DFT results

Task: estimate the rVV10 result for Cu2ZrS3 [P2_1/m].
Answer: frequency of the lowest Γ-point optical mode (negative values denote imaginary frequencies) 14.62 cm^-1

Task: estimate the DFT (PBEsol) result for Sc3Ru2Ir [P4/mmm].
Answer: frequency of the lowest Γ-point optical mode (negative values denote imaginary frequencies) 83.90 cm^-1

Q: What does PET-OMat-S (machine-learned potential) give for Ti4C2AsP [P-6m2]?
A: The frequency of the lowest Γ-point optical mode (negative values denote imaginary frequencies) is 139.2 cm^-1.

Q: What does SevenNet-0 (machine-learned potential) give for Hf3Fe2Cu [P4/mmm]?
A: The frequency of the lowest Γ-point optical mode (negative values denote imaginary frequencies) is 51.67 cm^-1.

Q: What does DFT (PBEsol) give for ordered In0.6Ga0.4P [C2]?
A: The frequency of the lowest Γ-point optical mode (negative values denote imaginary frequencies) is 80.08 cm^-1.

Q: What does PET-OMat-S (machine-learned potential) give for Au9Sn [C2/m]?
A: The frequency of the lowest Γ-point optical mode (negative values denote imaginary frequencies) is 27.33 cm^-1.

Task: estimate the DFT (PBEsol) result for Pd8GaTe2 [P-1] (remark: doubtful: it relaxed to a cell whose proportions differ from the given one's by over 8%).
Answer: frequency of the lowest Γ-point optical mode (negative values denote imaginary frequencies) 31.18 cm^-1

Q: What does DFT (PBEsol) give for FeCo2Pt [P4mm]?
A: The frequency of the lowest Γ-point optical mode (negative values denote imaginary frequencies) is 102.9 cm^-1.

Q: What does SevenNet-l3i5 (machine-learned potential) give for CaLaYAg [P4mm]?
A: The frequency of the lowest Γ-point optical mode (negative values denote imaginary frequencies) is 49.49 cm^-1.

Q: What does DFT (PBEsol) give for Ag2ZrCl6 [R-3]?
A: The frequency of the lowest Γ-point optical mode (negative values denote imaginary frequencies) is 35.27 cm^-1, the ε_∞ (isotropic average) is 4.428, the n_∞ (orientational average) is 2.104 and the optical anisotropy Δn (n_e − n_o) is 0.083.

Q: What does rVV10 give for Li2OsCl6 [R-3]?
A: The frequency of the lowest Γ-point optical mode (negative values denote imaginary frequencies) is 89.99 cm^-1.

Task: estimate the MACE-MPA-0 (machine-learned potential) result for V2Au [C2/m].
Answer: frequency of the lowest Γ-point optical mode (negative values denote imaginary frequencies) 75.65 cm^-1